Simulation summary

Q: What does r2SCAN+rVV10 give for hexafluorobutadiene adsorbed on α-quartz SiO2(0001) with 9.7 geminal silanols per nm² (adsorbed as the whole molecule, 0.70 per square nanometre)?
A: The min. nonbonded d(C···O), C in adsorbate, O in surface is 2.91 Å.